{"compound": "AuBi3", "space_group": "P4/mmm", "system": "external pressure of 2 GPa", "method": "WC", "volume per atom [Å³/atom]": 29.6}
{"compound": "Cu3PSb", "space_group": "Pmm2", "method": "PET-OMat-S (machine-learned potential)", "volume per atom [Å³/atom]": 17.2}
{"compound": "HfO9Pb3Ti2", "space_group": "P-3m1", "system": "(10-10) in-plane biaxial strain of -1%", "method": "DFT-PBE", "volume per atom [Å³/atom]": 13.1}
{"compound": "Sr2MgWO6", "space_group": "I4/m", "system": "+0.8% uniaxial strain along [001]", "method": "PET-OMat-S (machine-learned potential)", "volume per atom [Å³/atom]": 12.9}